First-principles data

crystal & space group & system & measured & theory & remark & result \\
\hline
Ga2GeI8 & C2/m & - & - & HSE06 & - & calculated least direct gap 2.61 eV \\
NiGaSi & F-43m & - & - & PBEsol & - & phonon-limited resistivity at 300 K along the best direction 7.34 μΩ cm; ratio of the highest to the lowest resistivity by direction 1.00; phonon-limited resistivity at 77 K by Ziman's formula 0.93 μΩ cm; rise of the phonon-limited resistivity with temperature at 300 K 0.38 % per K; Drude lifetime of the electrons at 300 K 11.5 fs; plasma energy in PBEsol 7.61 eV \\
Y2PtN2 & I4/mmm & - & - & HSE06 with spin-orbit coupling & - & band gap by HSE06 with spin-orbit coupling 0.00 eV; inversion energy by HSE06 (negative if inverted) -0.54 eV; topological band gap by HSE06 0.00 eV \\
NaBi3O4Cl2 & Amm2 & - & - & r2SCAN+rVV10 & without LO-TO splitting & top optical phonon 583 cm-1 \\
Au9Cd2 & P-1 & - & - & r2SCAN & - & density 16.85 g/cm³; energy above competing phases 1 meV/atom; cohesive energy 3.11 eV/atom; states at Fermi level 0.27 per eV per atom \\
Ba3AsBr3 & Pm-3m & - & - & r2SCAN+rVV10 & - & density 4.25 g/cm³; energy above competing phases 48 meV/atom; cohesive energy 4.16 eV/atom \\
Li2RhBeP2 & P-4m2 & - & - & r2SCAN & - & volume 13.6 Å³/atom \\
double perovskite Ba2ScNbO6 & - & - & - & HSE06+D3 & - & volume 13.5 Å³/atom \\
NbVS4Br4 & C2 & - & - & r2SCAN, of the electrons alone & - & birefringence 0.564; refractive index 2.443 \\
BeTe & F-43m & - & - & r2SCAN's harmonic phonons & - & zero-point shift of the gap at a fixed lattice, with r2SCAN's phonons -101 meV; shift of the gap at 300 K at a fixed lattice, with r2SCAN's phonons -154 meV \\
Sc2Ir6C & Fm-3m & - & - & r2SCAN, from the optical spectrum & - & plasma energy of the free electrons 4.92 eV \\
W2Mo3Se2S8 & P3m1 & - & - & r2SCAN+D4 & - & energy of formation -0.90 eV/atom \\
LiPO3 & Ama2 & - & LiPO3 (phase not stated): density 2.461 g/cm³ & r2SCAN+rVV10 & - & density 2.08 g/cm³; energy above competing phases 33 meV/atom; cohesive energy 5.20 eV/atom \\
Cs2RhH5 & P4/mmm & - & - & r2SCAN & - & volume 20.1 Å³/atom \\
Hf3TaC4 & Pm-3m & - & - & phonons alone in PBEsol, at 300 K & - & mean free path of electrons at 300 K 11.0 nm \\
TlAuTe & P6_3/mmc & - & - & r2SCAN+rVV10 & - & volume 29.2 Å³/atom \\
CsNbS3 & P63mc & - & - & an independent-particle absorption spectrum (r2SCAN+rVV10, shifted to HSE06's gap) & - & photon energy at which absorption reaches 1 per μm 1.68 eV; electronic permittivity by independent particles 6.80; spread of the onset of absorption between polarisations 0.22 eV; calculated height of the onset of absorption above the band gap 0.57 eV \\
Pb2InTaO6 & R3 & - & - & HSE06 & - & calculated least direct gap 4.05 eV; calculated band gap with spin-orbit coupling 3.80 eV; density 9.62 g/cm³; energy above competing phases 46 meV/atom \\
Na7CdBC57 & P1 & wavelength: 633, thickness: 10 & - & r2SCAN & - & least plasma energy over polarisations 0.69 eV; ratio of the second-greatest to the greatest of the three principal plasma energies 0.88 \\
ZrNiIn & P-62m & wavelength: 633, thickness: 10 & - & r2SCAN+rVV10 & - & chroma C* 2; share of sunlight that a flat surface absorbs 44 %; share of daylight that a film 10 nm thick passes 17 %; width of the hyperbolic range of photon energy 0.30 eV \\
AuCu3-type YSn3 & Pm-3m & - & - & PBE & - & net moment 0.00 μB/atom \\
HfCu2P2 & P-3m1 & - & - & HSE06 & - & calculated band gap 0.00 eV \\
TlSbO3 & P-31c & - & - & r2SCAN+rVV10 & - & calculated band gap 2.73 eV \\
SrPd2P2 & I4/mmm & - & - & phonons alone in r2SCAN, at 300 K & - & mean free path of electrons at 300 K in r2SCAN 6.5 nm \\
Sc2PI2 & P-3m1 & - & - & LDA & - & net moment 0.00 μB/atom \\
Mg2Hg & Pmma & - & Mg2Hg (phase not stated): formation enthalpy -79.9 kJ/mol (298 K, Knudsen effusion mass spectrometry) & r2SCAN & - & energy of formation -0.16 eV/atom \\
TlSeCl & P1 & - & - & r2SCAN+rVV10 & - & shear modulus 8.4 GPa; Young's modulus 22.3 GPa \\
Ba2ZnWO6 & Fm-3m & - & - & r2SCAN & - & density 7.67 g/cm³; energy above competing phases -17 meV/atom; cohesive energy 5.76 eV/atom \\
Tc2BH & P6_3/mmc & - & - & r2SCAN with the coupling to phonons & - & Sommerfeld coefficient γ in r2SCAN 3.25 mJ/(mol K²) \\
Ag5O2 & R-3m & - & - & r2SCAN & - & volume 19.3 Å³/atom \\
KCu4As & Cmcm & - & - & r2SCAN+rVV10 & - & share of sunlight that a flat surface absorbs 50 %; plasmonic quality −ε1/ε2 at 633 nm 0.04; reflectance at 633 nm 49 % \\
CsCu6P2 & P4/mmm & - & - & PBE & - & density 5.76 g/cm³; energy above competing phases 10 meV/atom; cohesive energy 3.35 eV/atom; states at Fermi level 0.36 per eV per atom \\